Calculated properties

Task: estimate the DD-r²SCAN result for a Mo atom occupying a Sn lattice site in tetragonal rutile SnO2 (μ_tot(q = +1) = 1 μB, μ_tot(q = 0) = 2 μB) (remark: such values missed their lab check).
Answer: vertical PL energy, conduction band electron captured by the defect at q = +1 0.10 eV, vertical absorption energy for exciting an electron from the defect at charge 0 to the conduction band 1.89 eV, vertical emission energy for radiative hole capture at charge state 0 2.10 eV and optical ionization energy (vertical) for hole detrapping from charge +1 3.89 eV

Task: estimate the ωB97M-V//ωB97X-D3(BJ) result for the vapor-phase protonolysis MeCpPtMe3 + CH3SH → Pt(CH3S)(CH3)3 + MeCpH (MeCpH: 1-methylcyclopentadiene).
Answer: quantum tunnelling correction factor at 100 °C from the Eckart model for the highest transition state 1, quantum tunnelling correction factor at 200 °C from the Eckart model for the highest transition state 1, quantum tunnelling correction factor at 300 °C from the Eckart model for the highest transition state 1 and quantum tunnelling correction factor at 400 °C from the Eckart model for the highest transition state 1

Task: estimate the harmonic transition-state theory on optB88-vdW//rev-vdW-DF2 result for the reaction Ru(dmpd)2* → Ru(CH3C(CH2)CHC(CH2)CH2)(dmpd)* + H* on Ru(10-15) precovered with 11.8 H per nm² (1.69 nm² cell, dmpd: 2,4-dimethylpentadienyl) (remark: the same calculation in rev-vdW-DF2 missed its lab check on clean surfaces' barriers; may be too fast, as any rise to the separated fragments isn't counted).
Answer: log10 of the probability of reaction per impinging gas molecule at 300 °C, provided the layer does not block it 0.0

Q: What does r²SCAN on a learned potential's geometries give for an added helium atom in amorphous TaN (average over simulation cells) (remark: a learned potential made the glass; too high, as those sites weren't relaxed in DFT)?
A: The median energy of its other sites above the most stable is 2.64 eV.

Task: estimate the DD-RSH-CAM result for a Hf atom occupying an Al lattice site in ordered In0.5Al0.5P in No. 115 (remark: spin-orbit coupling matters here, and is left out; less sure for a partly filled d or f shell; a lower state may be missing; a charge may not be stable; this method missed its lab check).
Answer: charge-state transition level (-1/0) referenced to the VBM 2.34 eV and charge-state transition level (-1/0) under the CBM 0.03 eV

Task: estimate the transition-state theory with Eckart tunneling on r²SCAN-D4//ωB97X-D3(BJ) result for the gas-phase oxidative addition Ru(C2H5)Cp(CO) + HF → RuH(C2H5)CpF(CO) (remark: the same calculation in ωB97M-V missed its lab check on rates; part of the path wasn't followed, so the barrier may be higher; may be far slower at low pressure).
Answer: log10 k_HPL at 100 °C (k in cm³/molecule/s) -20.8, log10 k_HPL at 200 °C (k in cm³/molecule/s) -19.1, log10 k_HPL at 300 °C (k in cm³/molecule/s) -18.0 and log10 k_HPL at 400 °C (k in cm³/molecule/s) -17.2

Q: What does r²SCAN+rVV10 give for aniline adsorbed on GaAs(110), with one OH on each top Ga and one H on each top As (coverage 0.74 × 10¹⁴ cm⁻², molecular state) (remark: the clean slab may have lower forms; a bond of the surface opens)?
A: The net charge of the adsorbed species by Bader partitioning is 0.01 e and the shift in the local vacuum level above the surface upon adsorption is 0.14 eV.

Task: estimate the DFT (r2SCAN) result for the Ge–vacancy complex (Ge_Si–V_O) in α-quartz SiO2 (total magnetic moment 1 μB for q = +1 and 0 μB for q = 0, metastable configuration at q = +1) (remark: one charge is never the lowest (negative U); from an extrapolated curve; such values missed their lab check).
Answer: structural relaxation energy of the q = +1 state from the atomic positions of the q = 0 state 1.33 eV and Huang–Rhys factor in charge state +1, starting from the geometry of charge state 0 47

Task: estimate the LAK on r²SCAN geometries result for a Zn atom (bonded to 5 O; 3.36 Å from the defect) at an O vacancy with one H 3.8 Å away (charge -1; as H on metal; the missing O was bonded to 3 Ga; the metals nearest to the vacant site are Ga at 1.4 Å, In at 2.1 Å, Zn at 2.4 Å, Ga at 3.3 Å and Ga at 3.4 Å) in amorphous oxide with a metal composition of In:Ga:Zn = 1:3:2 (remark: such values missed their lab check; a learned potential made the glass; metals trap two of the electrons, and in HSE06 such forms are almost never as stable as charge +1).
Answer: ⁶⁷Zn C_Q -11.3 MHz

Q: What does r²SCAN+rVV10 give for the reaction O-H* + SiPh(OMe)3 → O-SiPh(OMe)2* + MeOH (first ligand exchange) on m-HfO2(-111) surface with mixed hydroxylation, 2.3 bridging and 2.3 terminal OH per nm² (1.31 nm² supercell) (remark: this method missed its lab check on barriers; a higher saddle may lie on the way; the saddle covers only a later part of the step; the saddle covers only part of the step)?
A: The reverse activation barrier measured from the adsorbed final state is 1.51 eV.

Q: What does harmonic transition-state theory on RPBE//rev-vdW-DF2 give for the reaction MoCp2Cl2* → MoCpCl2* + (Cp)* on Mo(110) precovered with 11.4 H per nm² (supercell area of 1.75 nm²) (remark: an adsorbed state may be short-lived; DFT didn't follow the whole path; may be too fast, as any rise to the separated fragments isn't counted)?
A: The log10 k_fwd (s⁻¹) at 200 °C is -5.0, the log10 k_fwd (s⁻¹) at 300 °C is -1.9 and the log10 k_fwd (s⁻¹) at 400 °C is 0.2.

Task: estimate the harmonic transition-state theory on r²SCAN+rVV10//rev-vdW-DF2 result for the reaction WOCl4* → WOCl3* + Cl* on Si-terminated tetragonal WSi2(112) precovered with 14.5 Si per nm² (1.24 nm² cell) (remark: the same calculation in rev-vdW-DF2 missed its lab check on clean surfaces' barriers; the surface itself rearranges; the layer rearranges into a lower form than its reference; the search may have missed a lower arrangement of the layer; the barrier may be too low, as DFT didn't follow the whole path).
Answer: log10 k_fwd (s⁻¹) at 200 °C 10.8, log10 k_fwd (s⁻¹) at 300 °C 11.1, log10 k_fwd (s⁻¹) at 400 °C 11.3, log10 of the site-normalized backward rate constant in s⁻¹ at unit coverages, 300 °C -0.8 and log10 of the reactive sticking probability at 300 °C 0.0